Simulation summary

NaLa2TaO6 (space group P21/c), +4.5% shear strain between [010] and [001] by DFT (PBEsol) (remark: doubtful) => direction-averaged hole mass mh (harmonic mean) 2.951 mₑ
Sr4MgZnSb4 (space group Cm), +0.75% biaxial strain in the (001) plane by DFT (PBEsol) => direction-averaged hole mass mh (harmonic mean) 0.385 mₑ, elastic strain energy 0.674 meV per atom, average of the two in-plane principal stresses (tension taken as positive) 0.457 GPa
NiAg2Mn2O6 (space group R3) by r2SCAN meta-GGA (remark: doubtful) => direction-averaged hole mass mh (harmonic mean) 4.606 mₑ
Al5P2AsSb2 (space group Imm2), pressure: 1.5 GPa by TASK => direction-averaged hole mass mh (harmonic mean) 0.300 mₑ
CsCrS2O8 (space group P-3) by PBEsol+U (remark: doubtful) => direction-averaged hole mass mh (harmonic mean) 6.401 mₑ
Pb2Hg6Se4Te3S (space group Fmm2), on the lattice of Pb2Cd6Se4Te3S by DFT (PBEsol) (remark: doubtful) => direction-averaged hole mass mh (harmonic mean) 0.273 mₑ
LiScPb2O6 (space group R3) by r2SCAN meta-GGA (remark: doubtful) => direction-averaged hole mass mh (harmonic mean) 2.731 mₑ
MgCd6Te7 (space group R3m) by r2SCAN meta-GGA => direction-averaged hole mass mh (harmonic mean) 0.268 mₑ
ordered Ga0.8Al0.2Sb (space group Cm) by r2SCAN meta-GGA => direction-averaged hole mass mh (harmonic mean) 0.077 mₑ
C22H24S2 (space group P-1) by PBEsol+D3(BJ) (remark: doubtful) => direction-averaged hole mass mh (harmonic mean) 4.393 mₑ
C4H10N4Se2 (space group P-1), at 4 GPa by HSE06+D3 (remark: doubtful) => direction-averaged hole mass mh (harmonic mean) 1.417 mₑ
MgCd2Zn3Te6 (space group Cm), biaxial ε∥ = -1.5%, (010) plane by r2SCAN meta-GGA => direction-averaged hole mass mh (harmonic mean) 0.281 mₑ, elastic strain energy 3.790 meV per atom, average of the two in-plane principal stresses (tension taken as positive) -1.197 GPa
alpha-rhombohedral elemental boron, biaxial ε∥ = +0.8%, (11-20) plane by DFT-LDA => direction-averaged hole mass mh (harmonic mean) 0.300 mₑ [experiment: unstrained B (β-rhombohedral, R-3m): hole mass = 1.8 m_e]
magnesium germanium diphosphide (space group I-42d), biaxial ε∥ = +3%, (001) plane by DFT-LDA => direction-averaged hole mass mh (harmonic mean) 0.239 mₑ
CsCu2P (space group I41/amd), pressure: 2 GPa by AK13 (remark: doubtful) => direction-averaged hole mass mh (harmonic mean) 1.230 mₑ
triclinic disilver dimolybdate, biaxial ε∥ = -2%, (100) plane by DFT (PBEsol) (remark: doubtful) => direction-averaged hole mass mh (harmonic mean) 1.525 mₑ
SiO2 (space group P6322), -2.4% uniaxial strain along [0001], other dimensions held by DFT (PBEsol) => direction-averaged hole mass mh (harmonic mean) 1.633 mₑ, elastic strain energy 7.216 meV per atom, uniaxial normal stress (compression negative) -5.691 GPa
perfluoromethane phase II by r²SCAN+D4 (remark: doubtful) => direction-averaged hole mass mh (harmonic mean) 8.351 mₑ
C6H6In2F2O4 (space group P-1), pressure: 2 GPa by rVV10 (remark: doubtful) => direction-averaged hole mass mh (harmonic mean) 2.222 mₑ
Ba4Al6O12Te (space group I-43m), same cell size and shape as Sr4Al6O12Te by mBJ (remark: doubtful) => direction-averaged hole mass mh (harmonic mean) 3.402 mₑ
Y2Si2O7 (space group P21/m), -1% biaxial strain in the (010) plane by r2SCAN meta-GGA (remark: doubtful) => direction-averaged hole mass mh (harmonic mean) 4.170 mₑ
In6PAs5 (space group C222) by r2SCAN meta-GGA (remark: doubtful: the gap is so narrow that the bands may be inverted) => direction-averaged hole mass mh (harmonic mean) 0.046 mₑ
PdPtSe2O6 (space group P-1), -3% strain along the [001] axis, no transverse cell relaxation by DFT-LDA => direction-averaged hole mass mh (harmonic mean) 1.949 mₑ
ZnAs2F12 (space group P-1), pressure: 6 GPa by rev-vdW-DF2 (remark: doubtful) => direction-averaged hole mass mh (harmonic mean) 3.616 mₑ